Calculations on an interstitial F at the Σ11 symmetric tilt grain boundary (113)[11̄0] in NiSi₂ with the fluorite (CaF2) structure (one solute atom per 0.72 nm²) with DFT (r2SCAN) (remark: not checked against measurements) yield an interstitial segregation energy from bulk NiSi₂ at the lowest-energy segregation site (negative if exothermic) of -2.34 eV.